Calculations on the gas-phase reaction CoCl3 → CoCl2 + Cl with PBE0-D3(BJ) yield a BDE at 298 K of 187.7 kJ/mol and an entropy of reaction at 298 K and 1 bar of 112 J/(mol K).

With transition-state theory on rev-vdW-DF2//r2SCAN+rVV10, we obtain for the reaction RuCpEt(CO)2 → Ru(C5H5)Et(CO)* + CO* (RuCpEt(CO)2 = dicarbonyl(cyclopentadienyl)(ethyl)ruthenium) at a full inhibitor layer of butanethiol (bound by BuSH → C4H9S* + ½ H2; 5.7 per nm²) on bare ruthenium(0001) (1.57 nm² slab cell, gas phase at 10 Pa) (remark: not checked against measurements; a structure isn't fully relaxed; a surface atom is drawn up, over an unknown barrier; from a constrained structure, not a true saddle; the final products' energy is unknown; the inhibitors move aside, over an unknown barrier; with estimated vibrations) a log10 of the net rate per site in s⁻¹ at 150 °C, ignoring competing reactions of -66.6, a log10 of the net rate per site in s⁻¹ at 250 °C, ignoring competing reactions of -54.5 and a log10 of the net rate per site in s⁻¹ at 350 °C, ignoring competing reactions of -46.2.

Calculations on an O atom (in MoO2; bonded to Mo, and to 2 Mo of the surface) of the adsorbed product of the step MoO2Cl* → MoO2* + Cl* (earlier: MoO2Cl2 dissociates at its bond to Cl) on clean (110) surface of molybdenum (0.89 nm⁻² coverage) with RPBE ΔSCF on r2SCAN+rVV10 geometries (remark: not checked against measurements; the product may have lower forms) yield an O 1s BE shift (after adding the work function of the surface without adsorbates, reference: O attached to Mo in MoO2Cl2 vapor) of -3.51 eV.

With LAK, we obtain for delta-AuSn [P6_3/mmc] (remark: not checked against measurements) an a-axis ρ₀λ figure of merit in the constant-mean-free-path approximation of 10.8 ×10⁻¹⁶ Ω m², a resistivity–mean free path product for transport along c, constant-λ approximation of 12.1 ×10⁻¹⁶ Ω m² and an orientation-averaged ρ₀λ figure of merit in the constant-mean-free-path approximation of 11.2 ×10⁻¹⁶ Ω m².

With r2SCAN+rVV10, we obtain for the reaction PH3 → PH2* + H* (with the H going to the surface's O, opening one of the surface's Si-O bonds) on dehydrated amorphous SiO2 with 1.4 free OH groups per nm² and strained, exposed Si atoms (1.45 nm² surface unit cell) (remark: one patch of a glass that a learned potential made; the slab has a lower form) a d_TS(H–O) of the bond formed in the reaction of 1.61 Å, a d_TS(P–Si) of the bond formed in the reaction of 2.25 Å, a d_TS(P–H) of the bond cleaved in the reaction of 1.45 Å, a d_TS(O–Si) of the bond cleaved in the reaction of 2.79 Å, a lower limit on the imaginary-mode wavenumber at the TS of 866 cm⁻¹ and a zero-point energy correction to the transition-state energy relative to the separated reactants of 0.04 eV.

Calculations on La on B's site in h-BN [P63/mmc] (with the pure elements as reservoirs) with r2SCAN+rVV10 with HSE06 band edges (remark: not converged with the cell's size; not checked against measurements) yield a defect formation energy with E_F halfway between the VBM and CBM of 3.93 eV and an energetically most favorable charge state, Fermi level halfway between VBM and CBM of 0.00 e.

Calculations on a surface Hf atom (bonded to 6 O, and to Cl of the adsorbate; 1.5 Å below the adsorbate-free surface's top heavy atom; one of 2 alike) beside intact adsorbed Si2Cl6 on hydroxylated (-111) face of monoclinic-phase HfO2 bearing 2.3 terminal and 2.3 bridging OH groups per square nanometer (0.76 nm⁻² coverage) with r2SCAN ΔSCF on r2SCAN+rVV10 geometries (remark: its lab check passed, but had no case like this; partly dissociated, with a bond stretched by over 18%; at best metastable, as a reacted form is lower; less sure for a transition metal in a compound) yield a Hf 4f7/2 core-level shift with respect to the substrate line of 0.23 eV, an initial-state contribution to the substrate-referenced hafnium 4f7/2 binding-energy shift of 0.17 eV and a Hf 4f7/2 core-level shift from the substrate line (final-state part only) of 0.06 eV.

With rev-vdW-DF2, we obtain for CH3C(N)CHO on Cu(111) (remark: this method missed its lab check) a ΔE_form (ref. CH4(g), NH3(g), H2O(g), H2(g)) of 4.16 eV.

Calculations on gaseous PH2PH with ωB97M-V//ωB97X-D3(BJ) (remark: not checked against measurements) yield an AIE of 7.90 eV.

Calculations on an In atom (with a share of the trapped electrons; neighbours O at 2.09, 2.13 and 2.17 Å; nearest metal Ga at 2.73 Å; 1.41 Å from the defect) at an O vacancy (charge 0; the missing O was bonded to 2 In and 1 Ga; nearest metals In at 1.4 Å, Ga at 1.7 Å, In at 2.2 Å, Ga at 3.7 Å and Ga at 3.7 Å) in a-InGaZnO4 with LAK on r2SCAN geometries (remark: such values missed their lab check, which had only other elements; a learned potential made the glass) yield a quadrupole coupling constant C_Q of ¹¹⁵In of -208 MHz and a quadrupolar asymmetry parameter η_Q of 0.60.

With RPBE-D3//r2SCAN+rVV10, we obtain for acetylacetone (enol) adsorbed on amorphous Si3N4 with 4.3 NH2 and 4.3 NH per nm² (coverage 0.86 per nm², intact) (remark: not checked against measurements; one small patch, and a learned potential made the glass; the surface is metastable, as it has a lower form) a ΔE_ads (negative means binding) of -0.71 eV.

With PBEsol (partly with r2SCAN force constants) + T-matrix and Boltzmann transport, we obtain for magnesium at the aluminum position (Mg_Al) in cubic aluminium phosphide (charge state -1, free-carrier scattering neglected, defect concentration 1 × 10²⁰ cm⁻³) (remark: the same calculation in r2SCAN missed its lab check on dopants that give free carriers; the defect's scattering is probably a little low) a phonon thermal conductivity at 300 K with defect-induced force-constant changes but no mass difference of 60.4 W/m-K.